First-principles data

Within r2SCAN, ScOsO4 in P2/c, monoclinic is found to have a mass density of 7.28 g/cc and a cohesive energy per atom of 6.15 eV/atom.